Calculated properties

Calculations on monoclinic AgZnInS3 (silver zinc indium sulfide) (space group Cm) with vdW-DF3-opt1 yield an electron effective mass of 0.09 m_e. With r²SCAN, we obtain for K3RbGe2As4 (space group Cm) (-1% uniaxial strain along [100]) a volume of 31.5 Å³/atom. Calculations on Ti5Ru (space group Cmmm) with HSE yield a lowest optical phonon at the zone centre (negative if imaginary) of 118.2 cm⁻¹. With PET-OMat-S (machine-learned potential), we obtain for monoclinic V4Ni intermetallic (space group C2/m) ((001)-plane biaxial strain: +3%) (remark: without LO-TO splitting) a highest zone-center phonon of 263 cm-1. Calculations on BeZn3Te4 (space group P-43m) with r²SCAN yield a static dielectric constant of 10.0. With GGA-PBEsol, we obtain for cubic Sc2IrCu intermetallic (space group Fm-3m) ((110)-plane biaxial strain: +1.6%) (remark: without LO-TO splitting) a highest zone-center phonon of 269 cm-1. Calculations on monoclinic MoAl2 intermetallic (space group P2/m) with HSE03 yield a density of states within about 0.2 eV of the Fermi level of 0.587 states/eV per atom. With r2SCAN+rVV10, we obtain for tetragonal LiSr2CuO4 (lithium strontium copper oxide) (space group P4/mmm) a volume of 12.9 Å³/atom. With r²SCAN, we obtain for Be4CdTe5 (space group I-4m2) (+1.6% uniaxial strain along [001]) a volume of 25.0 Å³/atom. Calculations on rhombohedral Cs5CuSb2 (cesium copper antimonide) (space group R-3m) with PET-OMat-S+D3(BJ) (machine-learned potential) (remark: without LO-TO splitting) yield a highest zone-center phonon of 220 cm-1. Calculations on orthorhombic Nb5Ir intermetallic (space group Cmmm) (cell parameters taken from V5Ir) with GGA-PBEsol yield a lowest optical phonon at the zone centre (negative if imaginary) of 159.2 cm⁻¹. Calculations on tetragonal Pt2AuAl intermetallic (space group P4/mmm) (cell parameters taken from Pt2CuAl) with HSE (remark: without LO-TO splitting) yield a highest zone-center phonon of 257 cm-1. With HSE, we obtain for Ti7MnGe4 (space group C2/m) (+0.8% biaxial strain in the (001) plane) a volume of 15.5 Å³/atom. With r2SCAN+SOC, we obtain for V2GaC (space group P63/mmc) (+3.6% uniaxial strain along [11-20], other dimensions held) a calculated band gap of 0.00 eV. Calculations on monoclinic Sn3Se2Te (space group C2/c) with r²SCAN yield a formation energy of -0.35 eV/atom. Calculations on rhombohedral VFeF6 (vanadium iron fluoride) (space group R-3) ((0001)-plane biaxial strain: -1%) with optB88-vdW yield a magnetic moment of 0.38 μB/atom.